First-principles data

compound & case & theory & remark & result \\
\hline
diamond (carbon) & Si(C)–Mg(C) center, charge -1, spin 1/2, about Cs symmetry, nucleus: C with 4 C at 1.51 to 1.55 Å, 4.41 Å from the atom with the most spin, mean of 2 alike & PBEsol on HSE06 geometries & - & isotropic HFCC for ¹³C 13.8 MHz; axial component b of the carbon-13 hyperfine tensor (A∥ = a + 2b) 0.98 MHz; integrated spin magnetization in the atom's Voronoi volume 0.012 electrons \\
a single Au adatom on monolayer MoS2 under 1.5% of biaxial tension & - & r2SCAN+rVV10 & this method missed its lab check on metal adatoms & adatom adsorption energy, E_ads = E(slab+atom) − E(slab) − E(atom) -1.051 eV \\
bare Ta(110) surface & ordered monolayer of the phosphonic acid C11H23O3P (R-PO(OH)2 → RPO3H* + ½ H2, R = undec-10-enyl) & optB88-vdW on rev-vdW-DF2 geometries & this kind of calculation missed its lab check & surface density that minimises the energy per adsorbed molecule (3.72, 4.35 and 5.21 compared) 3.72 molecules/nm² \\
α-PdCl2, (110) surface & top Pd atom (originally bonded to 4 Cl) carrying 1 Br (the surface has 1 Cl fewer), 1.55 nm² supercell & r2SCAN+rVV10 & - & Bader charge of the Pd atom 0.64 e; outward displacement of the Pd atom 0.04 angstrom; shortest bond distance from the Pd atom to the surface 2.31 angstrom; residual coordination number of the Pd atom to the surface 3 \\
Si dangling bond back-bonded to two C and one O near the SiO2/3C-SiC(001) interface & 0.8 Å into the 3C-SiC from interface 1, total charge 0, reaction: Si• + H2 → Si-H + H & HISS & one path at one site in one model; may include a change elsewhere in the stack; the reactants have a lower arrangement; the products have a lower arrangement; the same calculation in HSE06 missed its lab check & energy change of the reaction (products minus reactants) 0.57 eV \\
clean Ru(0001) surface & one impact of a neutral 25 eV Ar atom, normal incidence, impact parameters 1.49 and 1.54 Å to two top-layer Ru atoms, slab at 0 K, depth measured from the topmost host atom, positive inward & r2SCAN molecular dynamics & one trajectory, not a mean & kinetic energy carried by the projectile 1.2 fs into the trajectory 25.03 eV; kinetic energy carried by the projectile 7.1 fs into the trajectory 24.96 eV; kinetic energy carried by the projectile 13 fs into the trajectory 24.59 eV; kinetic energy carried by the projectile 19 fs into the trajectory 23.14 eV; kinetic energy carried by the projectile 25.4 fs into the trajectory 17.57 eV; kinetic energy carried by the projectile 31.9 fs into the trajectory 7.26 eV \\
reaction of WBr3I2 with HI to form WBr2I3 and HBr in the gas phase & - & transition-state theory with Eckart tunneling on PW6B95-D3(BJ)//ωB97X-D3(BJ) & the same calculation in ωB97M-V missed its lab check on rates; strong spin-orbit coupling is left out & log10 of the high-pressure-limit rate constant (cm³ molecule⁻¹ s⁻¹) at 100 °C -15.4; log10 of the high-pressure-limit rate constant (cm³ molecule⁻¹ s⁻¹) at 200 °C -15.1; log10 of the high-pressure-limit rate constant (cm³ molecule⁻¹ s⁻¹) at 300 °C -14.9; log10 of the high-pressure-limit rate constant (cm³ molecule⁻¹ s⁻¹) at 400 °C -14.7 \\
monoclinic hafnium dioxide & point defect Hg(Hf), charge -1, spin 1/2, about C1 symmetry, nucleus: Hg with 6 O at 2.12 to 2.40 Å, part of the defect, 2.21 Å from the atom with the most spin & PBEsol on HSE06 geometries & the isotropic part lacks core polarization & isotropic hyperfine constant a_iso of mercury-199 -703 MHz; anisotropic ¹⁹⁹Hg hyperfine constant b (A∥ = a + 2b) -117 MHz \\
single interstitial Mn atom in a-Al2O3 & ground-state site in each structural model, averaged over models & DD-PBE0 on r2SCAN geometries & not checked against measurements; a learned potential made the glass; an electronic state is unsure; this method may prefer other sites & charge-state transition level (+2/0) referenced to the VBM 5.69 eV \\
amorphous In-Ga oxide (In:Ga = 1:5) & O atom (bonded to 1 In and 2 Ga at 1.82 to 2.21 Å) (the 2nd highest in coupling of 3 such), defect-free, quenched sample 6 & r2SCAN with semicore states & such values missed their lab check; a learned potential made the glass & ¹⁷O quadrupolar coupling constant C_Q 6.01 MHz \\
clean Cu(111) surface & intact adsorbed HexSH, θ = 0.67 nm⁻² & r2SCAN on r2SCAN+rVV10 geometries & - & post-adsorption work function φ 3.99 eV \\
amorphous InGaZnO_x (In/Ga/Zn molar ratio 1/3/6) & Zn atom (with a share of the trapped electrons; neighbours O at 1.96, 2.00 and 2.17 Å; nearest metal Zn at 2.57 Å; 1.63 Å from the defect) at an O vacancy (charge 0; the missing O was bonded to 4 Zn; nearest metals Zn at 1.6 Å, Zn at 1.8 Å, Zn at 1.9 Å, Zn at 2.6 Å and Ga at 3.5 Å) & r2SCAN ΔSCF & not checked against measurements; a learned potential made the glass & Zn 2p core-level binding energy shift relative to the Zn average in the defect-free film -0.03 eV \\